Computed values

## SiH4 adsorbed on Mo(110) precovered with 7.1 F per nm², 1.12 nm² cell
rev-vdW-DF2 results
remark: the layer rearranges into a higher form than its reference, and a lower one may exist; an adsorbed state may be short-lived; it may split as it lands
net Bader charge on the adsorbate: -0.60 e
work function change on adsorption: -0.55 eV
highest harmonic wavenumber of the adsorbate: 2164 cm-1

## gas-phase ion-pair formation e⁻ + MoCp(CO)(NO) → MoCp(NO)⁻ + CO⁺ + e⁻
PBE0-D3(BJ)//ωB97X-D3(BJ) results
remark: not checked against measurements; the double hybrid and the other functionals disagree
thermochemical threshold energy at 0 K: 14.86 eV

## amorphous InGaZnO4, O atom (neighbours Zn at 1.96 Å (which has 4 O), In at 2.15 Å (5 O), In at 2.16 Å (5 O), Zn at 2.36 Å (6 O); H at 2.26 Å; 2.26 Å from the defect) at interstitial H (charge 0; as H on metal; nearest metals Zn at 1.7 Å, Zn at 1.8 Å, In at 2.4 Å, Zn at 2.5 Å and In at 3.2 Å)
HSE06 on r2SCAN geometries results
remark: a learned potential made the glass; this form is never the stable one in HSE06
net s spin on the atom (in its PAW sphere): 0.005 electrons
net p spin on the atom (in its PAW sphere): 0.170 electrons

## Pt(111)/wz-Al$_{0.67}$Sc$_{0.33}$N(0001)/Pt(111) heterostructure under short-circuit conditions, 8 cation planes thick, ordered alloy with zigzag chains of the rarer cation, fcc Pt strained to fit the film, abrupt single-domain model, with Mg in place of all the outermost cations at its top interface, polarized away from the top interface
TASK on r2SCAN+rVV10 geometries results
remark: the same calculation in HSE06 missed its lab check
electron barrier (interface that the polarization points away from): 2.72 eV
electron barrier (interface that the polarization points toward): 2.62 eV
hole barrier (interface that the polarization points away from): 1.19 eV
hole barrier (interface that the polarization points toward): 1.29 eV

## pseudomorphic Al on Ta(100)
rev-vdW-DF2 results
remark: the same calculation in r2SCAN+rVV10 missed its lab check on wetting
energy per atom to add monolayer 1 from the unstrained bulk metal (negative if it wets): -1.23 eV
energy per atom to add monolayer 2 from the unstrained bulk metal: 0.18 eV
energy per atom to add monolayer 3 from the unstrained bulk metal: -0.13 eV
change in surface energy from the first monolayer, against the bulk metal: -1.81 J/m²
binding energy per atom of the first monolayer against free atoms (positive if bound): 4.57 eV
energy per atom to bury the first monolayer under the substrate's top layer: 1.41 eV

## wurtzite GaN with 25% Sc on the cation sublattice, film orientation (0001), -2% biaxial strain, Ga$_{36}$Sc$_{12}$N$_{48}$ simulation cell, one quasi-random structure
LDA results
remark: not checked against measurements
static permittivity perpendicular to c (at fixed strain): 10.33
static permittivity along c (at fixed strain): 11.91

## clean Pt(111) surface, reaction MoCp2H2 → MoH(C5H5)2* + H* (MoCp2H2 = bis(cyclopentadienyl)dihydridomolybdenum), at a gas pressure of 10 Pa, in a 1.07 nm² simulation cell
transition-state theory on r2SCAN+rVV10 results
remark: this method missed its lab check on sticking probabilities; its electronic state is in doubt; the adsorbed molecule has a nearly broken bond; with estimated vibrations
log10 of the prefactor of the reaction from the adsorbed state in s⁻¹ (250 °C): 13.7
log10 of the rate constant of the reaction from the adsorbed state in s⁻¹ (250 °C): 3.8

## Ir on Pd's site in free-standing monolayer PdSe2 (pentagonal)
r2SCAN+rVV10 results
remark: a lower bound, as the guest's own compounds aren't counted; not checked against measurements
formation energy when neutral (Se-rich, with Ir from fcc Ir): 0.93 eV
formation energy when neutral (Pd-rich, with Ir from fcc Ir): 1.44 eV

## clean Ru(0001) surface, Ta atom (bonded to 5 F, and to Ru of the surface) of intact adsorbed TaF5, at a coverage of 0.99/nm²
RPBE ΔSCF on r2SCAN+rVV10 geometries results
remark: not checked against measurements; less sure for a transition metal in a compound
core-level Ta 4f7/2 binding-energy shift (relative to Ta bonded to 5 F in gaseous TaF5, after adding the adsorbate-free surface's work function): -4.99 eV

## beta-Si$_{3}$N$_{4}$, interstitial carbon atom, spin state with total moment 1 μB for defect charge -1 and 0 μB for defect charge -2, metastable form of the defect at charge -1
HSE06 + one-dimensional multiphonon theory results
remark: from an extrapolated curve; other routes probably dominate; near or past the s-wave limit, so it only shows fast capture; depends on where the coupling is taken; such values missed their lab check badly, and real capture can be far faster
direct multiphonon capture cross-section at 300 K (hole capture at charge -2): 1.4e-16 cm²
direct multiphonon capture cross-section at 150 K (hole capture at charge -2): 1.3e-16 cm²
direct multiphonon capture cross-section at 450 K (hole capture at charge -2): 2.5e-16 cm²
direct multiphonon capture coefficient at 300 K (hole capture at charge -2): 1.6e-09 cm³/s
activation energy of the capture cross-section near 300 K (hole capture at charge -2): 0.02 eV

## splitting of the silicon model compound Si(OH)$_{3}$-SiH$_{2}$OH at the Si-Si bond by the OH⁻ anion in water, 3 added explicit waters, c(etchant) = 1 mol/L, along the associative path
PBE0-D3(BJ)/SMD//B3LYP-D4 results
remark: this method missed its lab check
Gibbs energy of the reactant complex relative to the separated reactants (25 °C): -21.1 kJ/mol
Gibbs energy of the first transition state relative to the separated reactants (Si-O forms, 25 °C): 31.9 kJ/mol
Gibbs energy of the first intermediate relative to the separated reactants (adduct, 25 °C): 9.4 kJ/mol
Gibbs energy of the second transition state relative to the separated reactants (Si-Si breaks, 25 °C): 32.1 kJ/mol
Gibbs energy of the second intermediate relative to the separated reactants (with the bond broken and a new group on the center, 25 °C): -8.6 kJ/mol
Gibbs energy of the third transition state relative to the separated reactants (H transfer, 25 °C): -12.8 kJ/mol

## amorphous indium gallium zinc oxide with an atomic ratio of In:Ga:Zn = 1:1:2, O atom (neighbours Ga at 1.80 Å (which has 4 O), Ga at 1.84 Å (4 O), Zn at 2.07 Å (4 O)), defect-free quenched configuration #2, spectral broadening 1 eV, measured ZnO peak used as the energy calibration standard
r2SCAN with half a core hole results
remark: such values missed their lab check; a learned potential made the glass
onset of the O K-edge absorption (where the cross-section reaches 0.25 Mb): 532.66 eV
centroid of the O K-edge absorption (over 528 to 548 eV): 539.10 eV
peak energy of the O K-edge absorption (1st of 2 peaks): 537.1 eV
peak energy of the O K-edge absorption (2nd of 2 peaks): 539.1 eV

## baddeleyite-type HfO$_{2}$, interstitial boron atom, spin state with total moment 1 μB for defect charge +2 and 0 μB for defect charge +1, metastable form of the defect at charge +1
HISS results
remark: one charge is never the lowest (negative U); such values missed their lab check
vertical emission energy if radiative (electron capture at charge +2): 0.68 eV
vertical photoionization energy (electron release from charge +1): 3.89 eV

## inward migration of C at the Si-terminated t-WSi$_{2}$(112) surface, 1.2 C atoms/nm², from the lowest-energy site within 2.15 Å below the surface to the lowest-energy site at a depth of 2.15–4.3 Å
BEEF-vdW on rescaled rev-vdW-DF2 geometries results
remark: not checked against measurements; the saddle leads to a state with a displaced host atom
overall barrier (without zero-point energy): 1.66 eV

## polar orthorhombic (Pca21) HfO$_{2}$ with La on 6.25% of the cation sites and Ta on 6.25% of the cation sites, stress-free, one Hf$_{28}$La$_{2}$Ta$_{2}$O$_{64}$ SQS, homogeneous ferroelectric reversal, oxygen shifting across the cation planes via the Pbcm phase
r2SCAN results
remark: not checked against measurements
switching barrier: 162.1 meV per formula unit
energy of the reversed state relative to the start, with the dopants left in place: 0.8 meV per formula unit
spontaneous polarization (half the charge switched along c): 69.8 μC/cm²

## reaction of the Ta$_{2}$O$_{5}$ model cluster TaO(OH)$_{2}$-OTaO(OH)$_{2}$ with two molecules of HF in water that breaks the Ta–O bond, 3 extra explicit H2O, [preassociated etchant] = 1 M, via initial coordination of the entering group to the metal
LC-ωPBE-D3(BJ)/SMD//B3LYP-D4 results
remark: this method missed its lab check; includes the metal's uptake of water; the metal may hold too few waters; forms with a further bridge, which can be much lower, were left out
Gibbs energy of the fourth transition state relative to the separated reactants (2 H transfers, 25 °C): -101.2 kJ/mol
Gibbs energy of the fourth intermediate relative to the separated reactants (with the bond whole and a new group other than water on the metal, 25 °C): -152.2 kJ/mol
Gibbs energy of the fifth transition state relative to the separated reactants (2 H transfers, 25 °C): -103.7 kJ/mol
Gibbs energy of the fifth intermediate relative to the separated reactants (with the bond whole and a new group other than water on the metal, 25 °C): -108.6 kJ/mol
Gibbs energy of the product complex relative to the separated reactants (25 °C): -144.3 kJ/mol

## ZrO$_{2}$ glass, reaction Zr-O + NH3 → Zr-NH2 + H-O of one molecule with one Zr-O bond, single 2.02 Å bond picked for low TS energy, attacked Zr 6-fold coordinated by O, leaving O 3-fold coordinated by Zr with its other bonds at 130° and 132° to this one
rev-vdW-DF2 on r2SCAN+rVV10 geometries results
remark: barely checked against measurements; a learned potential made the glass; other bonds change too; probably about 0.2 eV too low, to judge by coupled cluster on molecules; the search is unsure in glasses with a metal; includes the molecule's move from another atom, where it may react more easily; the attacked bond doesn't fully break
activation barrier (from the molecule's lowest state beside the bond): 0.73 eV

## SiO$_{2}$/4H-SiC(11$\bar{2}$0), O atom (bonded to 3 Si at 1.81 to 1.85 Å; 4.5 Å from the defect's centre; 0.5 Å into the amorphous SiO2 from the interface) at an O vacancy (charge +1; spin moment 1 μB; 0.6 Å into the amorphous SiO2 from the interface) in a stack
PBEsol ΔSCF on HSE06 geometries results
remark: atoms' shifts narrowly missed their lab check; one small model of the interface; the mean of any spin-split line
core-level O 1s binding-energy shift (relative to the same atom without the defect): 2.01 eV

## ionization of neutral WO(O$_{2}$)(OH)$_{2}$(H$_{2}$O)$_{2}$ in water yielding the WO$_{2}$(O$_{2}$)(OH)⁻ anion, H⁺ and 2 H$_{2}$O, ligand, in any protonation state: peroxide
LC-ωPBE-D3(BJ)/SMD//B3LYP-D4 with no outer waters and a literature proton hydration energy results
remark: the same calculation in ωB97M-V/SMD missed its lab check; the method's mean absolute error on like measurements is 4.1 log units
pKa at 25 °C: -1.0

## reaction SiClOC(CH3)(CHC(CH3)(O))* → SiOC(CH3)(CHC(CH3)(O))* + Cl* on Ni/Si-terminated NiSi(010) (axes b < a < c)
harmonic transition-state theory on RPBE//rev-vdW-DF2 results
log10 of the forward rate constant in s⁻¹ (200 °C): 5.8
log10 of the forward rate constant in s⁻¹ (300 °C): 7.1
log10 of the forward rate constant in s⁻¹ (400 °C): 8.0
log10 of the backward rate constant in s⁻¹ (300 °C, per site at unit coverages): 6.2

## elementary step CH$_{3}$C(CH$_{2}$)CH$_{3}$* + * → CH$_{3}$C(CH)CH$_{3}$* + H* on W(110)
harmonic transition-state theory on r2SCAN+rVV10//rev-vdW-DF2 results
remark: the same calculation in rev-vdW-DF2 missed its lab check on barriers
log10 of the forward rate constant in s⁻¹ (200 °C): 9.6
log10 of the forward rate constant in s⁻¹ (300 °C): 10.3
log10 of the forward rate constant in s⁻¹ (400 °C): 10.8
log10 of the backward rate constant in s⁻¹ (300 °C, per site at unit coverages): 4.2
log10 of the reaction probability per collision from the gas (300 °C): 0.0

## SiMe3(OMe) adsorbed on Si(100)-(2×1), with one OH and one H on each dimer, and every OH on the same side of the row, associative (non-dissociative) adsorption at 0.85 nm⁻²
r2SCAN+rVV10 results
shortest hydrogen bond (O-H···O, from the surface's H to the acceptor): 1.79 Å
largest change in Si-O bond length on adsorption: 0.041 Å
largest change in C-O bond length on adsorption: 0.019 Å
largest change in Si-C bond length on adsorption: -0.010 Å

## H-covered 4H-SiC(000-1) with bilayer steps, reaction SiHCl(g) + H* → SiH2Cl* (insertion in a surface bond) at a surface Si atom at a step's edge, 2.62 nm² cell
RPBE//r2SCAN+rVV10 results
remark: not checked against measurements
activation barrier (from the adsorbed state): 0.52 eV
transition-state energy (relative to the separated reactants): 0.23 eV
reverse barrier: 1.61 eV

## the reaction CH2NH2* → CH2* + NH2* on Al/Sc-terminated Al3Sc(111)
harmonic transition-state theory on optB88-vdW//rev-vdW-DF2 results
remark: the same calculation in rev-vdW-DF2 missed its lab check on barriers
log10 of the forward rate constant in s⁻¹ (200 °C): 2.4
log10 of the forward rate constant in s⁻¹ (300 °C): 4.3
log10 of the forward rate constant in s⁻¹ (400 °C): 5.6
log10 of the backward rate constant in s⁻¹ (300 °C, per site at unit coverages): -6.3